Computed values

With r²SCAN+rVV10, we obtain for Mo(110) with Si on 1/4 of the lattice sites of the first layer (remark: the added element's arrangement is assumed) a Mo d-band center relative to EF, topmost layer of -0.20 eV.